Simulation summary

Task: estimate the HSE06 result for Al4PdPt5Sr2 (space group Cmmm).
Answer: enthalpy of formation -1.15 eV/atom

Task: estimate the SevenNet-l3i5+D3(BJ) (machine-learned potential) result for NaScTi2O6 (space group R3).
Answer: B0 136 GPa

Task: estimate the PBEsol result for Cs3H2F (space group I4/mmm).
Answer: orientationally averaged effective hole mass (harmonic average) 0.788 m_e, median photon energy hν for optical transitions 8.175 eV, energy difference ΔE with respect to the Cmcm phase 1.15 meV/atom, G_Hill 8.63 GPa and Hill-averaged Young's modulus 21.50 GPa

Task: estimate the PBEsol+DMFT result for C6Mo2Si3W (space group P3m1).
Answer: maximum long-time d-shell magnetic moment in the paramagnetic phase 0.203 Bohr magnetons, largest instantaneous d-electron local moment 1.750 Bohr magnetons and mass enhancement m*/m 1.092